Simulation summary

r²SCAN + one-dimensional multiphonon theory with HSE06 coupling run on alpha-quartz SiO2 (P3221), complex of Li in an interstitial position and Zr on the Si site, spin magnetic moments of 0 and 1 μB in charge states +1 and 0, respectively (remark: from an extrapolated curve; near or past the s-wave limit, so it only shows fast capture; depends on where the coupling is taken; such values missed their lab check badly, and real capture can be far faster) finished: electron capture cross section by direct multiphonon emission at 300 K for the defect in charge state +1 = 1.4e-12 cm²
RPBE run on sulfur segregated at the Ru(0001)∥N-terminated WC-type TaN(0001) coincidence interface, solute coverage 1 atom per 1.01 nm², 16:13 coincidence cell, 13.9° rotation, TaN strained 2.2% and 2.2% (remark: not checked against measurements; an idealized interface, with no sites tried inside the TaN) finished: solute segregation energy to the lowest-energy site from a substitutional site in bulk Ru (negative if bound) = -1.97 eV
DD-RSH-CAM run on MgZnSe2 (P-4m2), vanadium (V, which isn't a vacancy) on Mg's site, an ordered alloy (remark: less sure for a partly filled d or f shell; this method missed its lab check) finished: (+/0) defect level above the top of the valence band = 1.69 eV, (+/0) defect level below the bottom of the conduction band = 2.06 eV
r²SCAN+rVV10 run on clean (001) surface of InAs in the β2(2×4) structure, reaction Ga(CH3)3(g) → Ga(CH3)2* + CH3* (dissociative adsorption; Ga(CH3)2 goes to the As atom and CH3 to the In atom) at a threefold atom at the trench's edge and the dimer atom that it bears (bare In and bare As), A = 2.96 nm² per surface cell (remark: not checked against measurements) finished: adsorption energy before reaction, E(adsorbed) − E(separated) = -0.83 eV, reaction energy with the separated reactants as the zero of energy, to the product = -1.18 eV
r²SCAN on r²SCAN+rVV10 geometries run on bare Cu(111) slab, C atom (bonded to 3 H and N) of intact adsorbed HNEtMe, areal coverage of 1.14 per square nanometer finished: atoms-in-molecules (AIM) charge on C in the ground state = 0.28 e, Bader charge of C with the core hole (hole charge included) = -0.81 e, gain in QTAIM electron population of the adsorbate due to the core hole (exaggerates the charge transfer) = 0.36
r²SCAN run on amorphous In-Ga-Zn oxide (In:Ga:Zn = 1:1:4), Zn atom (bonded to 4 O; 3.31 Å from the defect) at interstitial H (charge +1; as a hydroxyl; nearest metals Zn at 2.4 Å, Ga at 2.4 Å, Zn at 2.6 Å, In at 2.7 Å and Ga at 3.3 Å) (remark: such values missed their lab check; a learned potential made the glass; includes a lasting rearrangement of the glass) finished: ⁶⁷Zn quadrupole coupling constant (C_Q) = -12.8 MHz, asymmetry parameter η of the electric field gradient tensor = 0.55
RPBE on r²SCAN geometries run on NbSi2 (P6222), Ga hopping between interstitial positions (remark: not checked against measurements) finished: migration energy along [001] = 0.60 eV, migration energy for three-dimensional diffusion = 0.65 eV, formation energy of the highest transition state for Ga migration, referenced to bulk Ga = 4.15 eV
harmonic transition-state theory on r²SCAN+rVV10//rev-vdW-DF2 run on the reaction HCHO* → HCO* + H* on Ru(0001) precovered with 2.0 CH2CHCHCH2 per nm², 1.02 nm² cell (remark: the same calculation in rev-vdW-DF2 missed its lab check on clean surfaces' barriers) finished: log10 of the forward rate coefficient in s⁻¹ at 200 °C = 12.8, log10 of the forward rate coefficient in s⁻¹ at 300 °C = 12.9, log10 of the forward rate coefficient in s⁻¹ at 400 °C = 12.9
B3LYP-D4/C-PCM run on the aqueous cleavage of the Si-O bond of Si(CH2CH2CF3)(CH3)2-OSiH3 (a cluster model of a silylated oxide or low-k film) by HF2⁻, 3 further explicit waters, etchant at 1 mol/L, associative path (remark: this method missed its lab check) finished: free energy rise between the two structures that determine the ωB97M-V barrier (25 °C) = 99.8 kJ/mol
r²SCAN on HSE06 geometries run on zinc-blende GaAs (F-43m), As on Ga's site next to Be on Ga's site, charge 0, spin 1/2, about Cs symmetry, nucleus: Ga with 4 As at 2.45 to 2.46 Å, 6.13 Å from the atom with the most spin (remark: the isotropic part lacks core polarization; in a test radical the isotropic part was over 25% off the all-electron value) finished: isotropic hf interaction constant a of ⁶⁹Ga = 45.1 MHz, anisotropic part (A∥ − a_iso)/2 of the ⁶⁹Ga hyperfine interaction = 1.62 MHz
HSE06 on r²SCAN+rVV10 geometries run on h-BN-like bulk Al0.67Sc0.33N (layers kept flat) with 4.17% cation-site Zn and 4.17% anion-site O substitution, stress-free, Al30Sc16Zn2N46O2 SQS supercell, one configuration (remark: not checked against measurements) finished: energy relative to the wurtzite phase = 82.1 meV per formula unit
HISS run on Ga vacancy near the interface of amorphous Al2O3 on β-Ga2O3(-201), 2.3 Å into β-Ga2O3 from interface 1 (remark: one site in one model; includes a wider rearrangement of the stack; the same calculation in HSE06 missed its lab check) finished: (+2/+1) CTL referenced to the VBM of β-Ga2O3 = 1.89 eV, (+2/-1) CTL referenced to the VBM of β-Ga2O3 = 1.98 eV, (+1/-1) CTL referenced to the VBM of β-Ga2O3 = 2.03 eV
PBEsol on HSE06 geometries run on diamond cubic Si (Fd-3m), complex of S on a lattice site and Pt on a lattice site, charge -1, spin 1/2, about Cs symmetry, nucleus: S with 2 Si at 2.20 Å and 1 Pt at 2.40 Å, part of the defect, 2.4 Å from the atom with the most spin (remark: this charge is never the stable one) finished: ³³S NQCC = 18.1 MHz, spin density integrated over the atom's Voronoi cell = 0.020 electrons
LAK on r²SCAN geometries run on amorphous Ga-Zn-O with Ga:Zn = 5:1, Ga atom (neighbours O at 1.85, 1.85, 1.86 and 1.92 Å; nearest metal Ga at 3.00 Å; 2.15 Å from the defect) at an O vacancy with one H 2.3 Å away (charge 0; as H on metal; the missing O was bonded to 3 Ga; the metals nearest to the vacant site are Ga at 1.8 Å, Ga at 2.0 Å, Ga at 2.2 Å, Ga at 3.1 Å and Zn at 3.4 Å) (remark: not checked against measurements; a learned potential made the glass; the isotropic part lacks core polarization; this form is never the stable one in HSE06) finished: ⁶⁹Ga isotropic HFC constant = 17.7 MHz, principal ⁶⁹Ga hyperfine coupling constant of smallest magnitude = 6.1 MHz, ⁶⁹Ga HFC tensor principal value of intermediate magnitude = 10.0 MHz, largest-magnitude principal component of the gallium-69 hyperfine interaction = 37.0 MHz
G0W0@ωB97X-D3(BJ)//ωB97X-D3(BJ) run on gaseous AlCl3(SMe2), name: trichloro(dimethyl sulfide)aluminium (remark: not checked against measurements) finished: binding energy of the occupied level numbered 14 from the HOMO, degenerate sets counted once = 21.2 eV, binding energy of the occupied level numbered 15 from the HOMO, degenerate sets counted once = 24.2 eV, binding energy of the occupied level numbered 16 from the HOMO, degenerate sets counted once = 24.5 eV, binding energy of the occupied level numbered 17 from the HOMO, degenerate sets counted once = 26.6 eV
r²SCAN+rVV10 run on polar orthorhombic (Pca21) HfO2 with Sc on 6.25% of the cation sites and Mo on 3.12% of the cation sites, fully relaxed, one Hf29Sc2MoO64 SQS, uniform switching through the tetragonal P4_2/nmc structure finished: mean anion–cation relative displacement = 0.569 Å, anion effective charge Z_eff averaged over its displacement = -1.95 e
r²SCAN ΔSCF on r²SCAN+rVV10 geometries run on AlN(0001), with three F for every four top Al atoms, F atom (bonded to W, and to Al of the surface; one of 2 alike) of intact adsorbed WF6, coverage 1.00 per nm² (remark: not checked against measurements; the slab has an unscreened polarization field; a bond of the surface opens) finished: F 1s XPS chemical shift referenced to the F atom bonded to W in the free WF6 molecule = -0.04 eV, initial-state component of the F 1s binding energy shift with respect to F bound to W in gaseous WF6 = 0.86 eV, electronic relaxation part of the fluorine 1s XPS shift, referenced to F attached to W in WF6 vapour = -0.90 eV
HSE06 on r²SCAN+rVV10 geometries run on vacancy-compensated Ga-doped ZrO2 (monoclinic, P21/c) with 6.25% Ga on cation sites and 1.56% vacancies on O sites, epitaxially strained to the (111) plane of the polar phase at +3% biaxial strain, in its own lowest-energy orientation, single Zr30Ga2O63 SQS (remark: not checked against measurements; the polar phase is strongly distorted) finished: highest occupied state relative to that of the polar Pca2_1 film (anion alignment) = -0.13 eV, lowest unoccupied level relative to that of the polar Pca21 film, aligned at the anions = 0.03 eV
r²SCAN+rVV10 run on β-Si3N4(0001) with mixed NH2 (6.0 per nm²) and NH (6.0 per nm²) termination, reaction N-H* + Fe(iPr-amd)2 → N-Fe(iPr-amd)* + HiPr-amd (first ligand exchange; iPr-amd = N,N'-diisopropylacetamidinato), A = 1.50 nm² per surface cell finished: ΔZPE‡ (transition state minus adsorbed state) = -0.12 eV, zero-point vibrational energy (ZPVE) correction to the TS energy, relative to the separated reactants = -0.10 eV, ZPE contribution to the adsorption energy of the precursor state before reaction = 0.02 eV, change in the reaction energy on including ZPE, for separated reactants going to separated products = 0.02 eV
LAK run on interstitial H in a stack of monoclinic HfO2(010) sandwiched between Mo(110) electrodes, in HfO2 (monoclinic), d = 3.5 Å from the outer electrode plane at interface 1, 9.4x10^13 cm^-2 (remark: one site in one model; the defect moves or rebonds away from this site; only its sign was checked against measurements) finished: shift in electron barrier height (positive if the EWF increases) = -0.09 eV
HSE06 ΔSCF run on amorphous HfO2 on amorphous Al2O3, O atom (bonded to 4 Hf at 2.06 to 2.50 Å; 2.6 Å from the defect's centre; 4.3 Å into the amorphous HfO2 from the interface) at an O vacancy (charge 0; 5.1 Å into the amorphous HfO2 from the interface) in a stack (remark: atoms' shifts narrowly missed their lab check; one small model of the interface) finished: ΔE_B(O 1s) referenced to the average line position inside the a-HfO2 layer without the defect = -0.06 eV
GGA-PBEsol run on polar Pca2₁ phase of HfO2 with 6.25 cat.% Er and compensating vacancies on 1.56% of O sites, epitaxially strained to the (001) plane of the polar phase at -2% biaxial strain, in its own lowest-energy orientation, single Hf30Er2O63 SQS (remark: not checked against measurements) finished: smallest pseudocubic lattice constant = 4.931 Å, intermediate pseudocubic lattice constant = 5.135 Å, longest cell edge in the pseudocubic setting = 5.262 Å
GGA-PBEsol run on Re_2 cluster on monolayer MoTe2, lowest-energy isomer identified, without surface reaction (remark: the same calculation in r2SCAN+rVV10 missed its lab check; an atom lies within the surface; includes the cost of raising sunken adatoms to the surface; rests on an intact structure that is metastable against reacting with the surface) finished: E_b/n relative to isolated adatoms (positive = attractive) = -1.65 eV, energy cost of splitting off one atom as an isolated adatom = -3.30 eV
LAK on r²SCAN geometries run on a-InGaZnO (In:Ga:Zn = 2:1:1), O atom (bonded to 3 In and 1 Ga; 3.21 Å from the defect) at an O vacancy holding one H (charge +1; as H on metal; the missing O was bonded to 3 In and 1 Zn; nearest metals In at 2.0 Å, Zn at 2.0 Å, In at 2.3 Å, In at 2.4 Å and Ga at 3.2 Å) (remark: such values missed their lab check; a learned potential made the glass) finished: C_Q (e²qQ/h) of ¹⁷O = 1.59 MHz
r²SCAN+rVV10//rev-vdW-DF2 run on the reaction Al(CH3)2Cl* → Al(CH3)2* + Cl* on Al-terminated θ-CuAl2(001) precovered with 2.2 Me-amd per nm², 1.83 nm² cell, Me-amd: N,N'-dimethylacetamidinate (remark: the same calculation in rev-vdW-DF2 missed its lab check on clean surfaces' barriers; the layer has a lower arrangement that the search missed; counts from the reactant's rearranged layer; the top may be too high, as its layer is in a higher form than the reactant's; the clean surface's cell may differ in width) finished: difference in gas-referenced transition-state energy between the covered and clean surfaces (covered − clean) = -0.35 eV
LDA on r²SCAN+rVV10 geometries run on a shorted capacitor of wurtzite Al0.67Sc0.33N (0001) between Pt(111) electrodes, 8 cation planes thick, ordered alloy with zigzag chains of the rarer cation, fcc Pt strained to fit the film, abrupt single-domain model, polarized from bottom to top, with one added N atom in the bottom electrode, one per 55 Å², neutral cell (remark: not checked against measurements) finished: ΔE_f(added N), N2 reference at 0 K, uncorrected = 0.51 eV
r²SCAN with semicore states run on a-InGaZnO (In:Ga:Zn = 2:3:1), O atom (bonded to 2 In and 1 Ga at 1.84 to 2.17 Å), pristine structure from quench run 8 (remark: such values missed their lab check; a learned potential made the glass) finished: C_Q (e²qQ/h) of ¹⁷O = 6.39 MHz
DFT-LDA run on single-layer GaInSe2Te with the α-In2Se3 structure, layer sequence Se–Ga–Te–In–Se from the bottom, optimized from a polar initial structure, lower metal tetrahedrally and upper metal octahedrally coordinated (remark: not checked against measurements; rough, as the gap is nearly or fully closed; another form is lower than the polar one) finished: VBM relative to the vacuum level above = -5.434 eV, conduction band minimum relative to the top vacuum level = -5.470 eV
rev-vdW-DF2 run on Ge(110) surface with all other sites capped by H, band of the antisymmetric P-H stretch of PH2 bonded to Ge (one mode per cell) at the reacting site after the step PH3(g) → PH2* + H* (at two bonded surface atoms (bare Ge and bare Ge)), in-plane cell area of 1.4 nm² (remark: not checked against measurements; the product may have lower forms) finished: surface-normal component of the infrared intensity per cell = 0.1 km/mol
HISS run on N_O near the a-HfO2/a-SiO2 interface, d = 1.3 Å from interface 1 into a-HfO2, local coordination 3 × Hf (remark: one site in one model; a metastable level in HSE06; a nearby site is lower; a lower state of another sort isn't counted; includes a wider rearrangement of the stack; not converged with the cell's size; an unsure charge correction; the same calculation in HSE06 missed its lab check) finished: +5/+4 CTL referenced to the VBM of amorphous HfO2 = 2.30 eV, +4/+3 CTL referenced to the VBM of amorphous HfO2 = 2.19 eV
HSE06-D3(BJ)//r²SCAN+rVV10 run on a-HfO2 (6.7 OH/nm²), reaction O-H* + HfCp(NMe2)3 → O-Hf(C5H5)(NMe2)2* + HNMe2 (first ligand exchange), in-plane supercell area of 1.19 nm² (remark: one patch of a glass that a learned potential made) finished: computed pre-reaction bandgap of the thin slab with surface states included = 5.28 eV, ε_HOMO of the starting slab relative to the vacuum level = -6.39 eV, position of the initial slab's lowest empty electronic state relative to E_vac = -1.11 eV, computed electronic gap of the thin slab model with its surface states following the reaction and release of any volatile product = 3.57 eV, post-reaction HOMO level of the slab relative to E_vac (any gaseous by-product removed) = -5.09 eV, slab LUMO energy relative to vacuum after the reaction step (any gaseous product removed) = -1.52 eV
PBEsol on HSE06 geometries run on α-Al2O3 (R-3c), C on O's site next to Cl on O's site, charge 0, spin 1/2, about C1 symmetry, nucleus: Cl with 4 Al at 2.15 to 2.28 Å, part of the defect, 2.62 Å from the atom with the most spin (remark: the isotropic part lacks core polarization; in a test radical the isotropic part was over 25% off the all-electron value) finished: isotropic part of the ³⁵Cl hyperfine interaction = 55.8 MHz, axial part b of the chlorine-35 hyperfine interaction (where A∥ = a + 2b) = 8.20 MHz